{"formula": "FeCoPtNi", "sg": "Pmmm, #47", "case": "aluminum replacing nickel (Al_Ni), 25% Al", "xc": "PBEsol", "density of states within about 0.4 eV of the Fermi energy [states/eV per atom]": 0.865, "spin polarization ratio near the Fermi energy [%]": -47.26, "total spin magnetic moment of the cell [μ_B]": 20.6, "largest local spin magnetic moment μ_spin [μ_B]": 2.818}
{"formula": "SbBiSeTe₂", "sg": "R3m, #160", "case": "atomically thin sheet, 1 layer", "xc": "HSE06@PBE", "remark": "doubtful", "E_vac − E_CBM [eV]": 4.13}
{"formula": "RbMnTe₂", "sg": "I4̄m2, #119", "case": "(100) slab, 8.6 Å film", "xc": "AM05", "calculated energy band gap [eV]": 0.00}
{"formula": "AlCl₃", "case": "neutral aluminum vacancy (V_Al) in a sheet, 32-atom cell, Al-rich", "xc": "MACE-MPA-0 (machine-learned potential)", "formation energy [eV]": 7.62}
{"formula": "IrCo", "sg": "R3̄m, #166", "case": "(112̄0) slab, 5.3 Å film", "xc": "PBE", "remark": "not the ground state", "net spin moment [Bohr magnetons per atom]": 1.05}
{"formula": "1T-SnSe₂", "case": "atomically thin sheet, 2 layers", "xc": "HSE06@PBE", "ionization energy [eV]": 6.37}
{"formula": "AlIn3O6", "sg": "R3", "xc": "HSE06@PBE", "calculated energy band gap [eV]": 3.05}
{"formula": "Ga4Se3S", "sg": "P3m1", "case": "Si substituting for Ga (site 3 of 4), 25% Si", "xc": "r²SCAN+D3(BJ)", "remark": "doubtful", "total spin magnetic moment of the cell [μ_B]": 0.118, "largest local spin magnetic moment μ_spin [μ_B]": 0.023}